DFT results

Calculations on GeSi₂O₆ (C2) with r²SCAN yield an E_form of -2.62 eV per atom.
Calculations on SnSi₃Ge₄ (P4̄3m) with PBE+rVV10L yield an E_form of 0.07 eV per atom.
With PBEsol, we obtain for the Ni-Cu-Au-Sn compound NiCu₂AuSn₂ (I4mm) an E_form of -0.12 eV per atom.
Calculations on sodium lithium fluoride (Na₅LiF₆) (P3̄m1) with PBE yield an E_form of -2.72 eV per atom.
With PBE, we obtain for silver lead silicide (Ag₂PbSi) (P6₃/mmc) (remark: doubtful: it includes the strain energy of another functional's geometry) an E_form of 0.54 eV per atom.
Calculations on HfWCN (R3m) with PBEsol yield an E_form of -0.82 eV per atom.
With LDA, we obtain for SbHF₂ (P4/mmm) an E_form of -1.42 eV per atom.
With rVV10, we obtain for hafnium titanium nitride (Hf₂TiN₃) (C2/c) (remark: doubtful: it includes the strain energy of another functional's geometry) an E_form of -1.75 eV per atom.